r2SCAN, against HSE06's band edges run on orthorhombic V2Te2O9 (Fdd2), Sn replacing Te finished: defect acceptor level above the valence band edge = 2.59 eV, distance of the deepest charge transition level from the closer band edge = 1.01 eV
r2SCAN+rVV10, against HSE06's band edges run on Cd4Se3S (Pmn21), Cu on Cd's site finished: defect acceptor level above the valence band edge = 1.13 eV, distance of the deepest charge transition level from the closer band edge = 0.59 eV, photon energy ħω_max at the maximum of the defect emission band = 0.39 eV, classical carrier capture barrier ΔEb = 0.19 eV
a hydrogen-like model (on r2SCAN+rVV10's band mass) run on tetragonal Ga2InAg3Se6 (I-4), Ag monovacancy (remark: a hydrogen-like estimate) finished: defect acceptor level above the valence band edge = 0.05 eV, distance of the deepest charge transition level from the closer band edge = 0.05 eV
r2SCAN, against HSE06's band edges run on monoclinic WZn2O4 (C2/c), Te replacing W finished: defect acceptor level above the valence band edge = 0.52 eV, distance of the deepest charge transition level from the closer band edge = 0.52 eV
r2SCAN, against HSE06's band edges run on protoenstatite (MgSiO3), Li replacing Mg finished: defect acceptor level above the valence band edge = 1.97 eV, distance of the deepest charge transition level from the closer band edge = 1.97 eV
r2SCAN+rVV10, against HSE06's band edges run on Cd2ZnTe3 (Cc), Cu on Cd's site finished: defect acceptor level above the valence band edge = 0.21 eV, distance of the deepest charge transition level from the closer band edge = 0.21 eV
r2SCAN, against HSE06's band edges run on MgCdS2 (P-4m2), Li on Mg's site finished: defect acceptor level above the valence band edge = 0.78 eV, distance of the deepest charge transition level from the closer band edge = 0.78 eV
a hydrogen-like model (on r2SCAN's band mass) run on tetragonal SnHgCu2S4 (I-42m), interstitial P atom (remark: a hydrogen-like estimate) finished: defect acceptor level above the valence band edge = 0.04 eV, distance of the deepest charge transition level from the closer band edge = 0.04 eV